Simulation summary

Calculations on Ba3YIr2O9 (P6_3/mmc, No. 194) with DFT-r2SCAN yield a n(O 2p) per atom summed over filled states of 5.0 and an occupied O 2p band center relative to the Fermi level of -3.56 eV.
Calculations on RbAuPo2 (P4/mbm, No. 127) with r2SCAN+rVV10 yield a n(Rb 4p) per atom summed over filled states of 6.0, an occupied Rb 4p band center relative to the valence band maximum of -11.35 eV, a n(Au 5d) per atom summed over filled states of 9.5, an occupied Au 5d band center relative to the valence band maximum of -4.34 eV, a n(Po 6p) per atom summed over filled states of 4.5 and an occupied Po 6p band center relative to the valence band maximum of -1.95 eV.
With DFT-r2SCAN, we obtain for Rb3CoAg2H9 (R-3m) an interband contribution to ε2 at 3 eV of 4.4 and an interband contribution to ε2 at 5 eV of 2.4.
With DFT-r2SCAN, we obtain for Sr2Cu3AgGe4 (P-4m2, No. 115) an average Sr Bader charge of 1.38 e, an average Cu Bader charge of -0.24 e, an average Ag Bader charge of -0.36 e and an average Ge Bader charge of -0.42 e.
Calculations on Ba3ZnTa2O9 (P-3m1) with r2SCAN shifted to the HSE06 gap yield a n∞ of 2.06, a high-frequency dielectric constant ε∞ of 4.26, a n(589 nm) of 2.11, a double refraction at long wavelengths of 0.014, a birefringence value (Δn) at λ = 589 nm of 0.016 and an Abbe's number of 36.
With DFT-r2SCAN, we obtain for In2Sn (R-3m, No. 166) a calculated Eg of 0.00 eV.
With r2SCAN+rVV10, we obtain for Rb3Tl2US6 (C2/m, No. 12) a density of states at the Fermi energy of 0.24 per eV per atom.
Calculations on Y2CrN4 (P2_1/m, No. 11) with DFT-r2SCAN (remark: elastically unstable) yield a stiffness matrix element C44 of 44.9 GPa, a stiffness matrix element C55 of 79.9 GPa, a stiffness matrix element C66 of 12.5 GPa, a stiffness matrix element C15 of -35.0 GPa, a stiffness matrix element C25 of -11.2 GPa and a stiffness matrix element C35 of -25.4 GPa.
With DFT-r2SCAN, we obtain for CdPdTeO6 (P-31c, No. 163) an average QTAIM atomic volume of Cd of 14.5 Å3, an average QTAIM atomic volume of Pd of 10.9 Å3, an average QTAIM atomic volume of Te of 8.7 Å3 and an average QTAIM atomic volume of O of 12.9 Å3.
Calculations on Rb2U3ZrO12 (R-3m, No. 166) with r2SCAN shifted to the HSE06 gap + spin-orbit coupling yield a n∞ of 1.94, a high-frequency dielectric constant ε∞ of 3.75, a n(589 nm) of 2.00, a double refraction at long wavelengths of 0.002, a birefringence value (Δn) at λ = 589 nm of 0.014 and an Abbe's number of 21.
Calculations on CdGa4Sb4Se (R3m) with r2SCAN+rVV10 yield a Pugh ratio (K/G) of 1.83, a longitudinal sound velocity of 4.13 km/s, a speed of sound (transverse waves) of 2.32 km/s, an average sound speed v_avg of 2.58 km/s, a Debye temperature θD of 252 K and a minimum lattice thermal conductivity of 0.52 W/(m K).
With r2SCAN+U+rVV10 shifted to the HSE06 gap, we obtain for TlFeBr3 (Pnma, No. 62) a n∞ of 2.14, a high-frequency dielectric constant ε∞ of 4.60, a n(589 nm) of 2.22, a double refraction at long wavelengths of 0.028, a birefringence value (Δn) at λ = 589 nm of 0.032 and an Abbe's number of 19.